Task: estimate the vdW-DF-C09 result for ordered Zn$_{0.5}$Hg$_{0.5}$S$_{0.5}$Se$_{0.5}$ [P3m1, No. 156] (biaxial ε$_{∥}$ = -3%, (10$\bar{1}$0) plane).
Answer: energy difference ΔE with respect to the unstrained lattice 9.902 meV atom⁻¹ and half-trace of the in-plane stress tensor (compression negative) -2.296 GPa

Q: What does PET-OMat-S (machine-learned potential) give for Au1 Mn2 Ru1 Sb2 [P$\bar{4}$m2, No. 115] (under uniaxial strain of +1% in the [110] direction)?
A: The energy difference ΔE with respect to the unstrained lattice is 0.416 meV atom⁻¹ and the uniaxial stress (+ tensile, − compressive) is 0.662 GPa.